DFT results

Crystal, Symmetry, System, Theory, Remark, Result
Zr4PSe5, C2/m, "(001) in-plane biaxial strain of +2.4%, no out-of-plane cell relaxation", r2SCAN+D3(BJ)-ATM+SOC, doubtful, electronic DOS in a window of about ±0.2 eV centered on the Fermi energy 0.365 states/eV per atom
Ba4CrCuF12, C2/m, -, DFT-PBEsol, -, cell volume per atom 15.5 Å^3/atom
intermetallic Ca2Ni3Ga, R-3m, -, DFT-HSE06, -, electronic DOS in a window of about ±0.2 eV centered on the Fermi energy 0.388 states/eV per atom
CuAsSe, P21/m, -, DFT-r2SCAN, -, mean bond length between the Cu site and its 8 nearest neighbours 2.798 Å
Cd5ZnSTe5, Pmm2, -, DFT-r2SCAN, -, cell volume per atom 32.3 Å^3/atom
intermetallic Mn3Au4In, I4/mmm, -, DFT-r2SCAN, not the ground state; doubtful: it includes the strain energy of another functional's geometry, formation enthalpy -0.28 eV per atom
Cu3AsSe3, R3c, -, DFT-PBEsol, -, cell volume per atom 18.6 Å^3/atom
intermetallic Ru7Ni, P2/m, lattice parameters set to Fe7Ni values, DFT-PBEsol, -, theoretical bandgap 0.00 eV
Pd12AuPb3, P4/mmm, -, WC, -, electronic DOS in a window of about ±0.4 eV centered on the Fermi energy 0.770 states/eV per atom
MgCdZnSe2S, P21, -, DFT-HSE06, -, theoretical bandgap 2.64 eV
LiAlS2, I-42d, -, DFT-PBEsol, -, lowest ω_opt(Γ) (< 0 if imaginary) 124.2 cm⁻¹
P4SO6, P21/c, -, DFT (LDA), -, "theoretical direct gap Eg,dir 3.436 eV"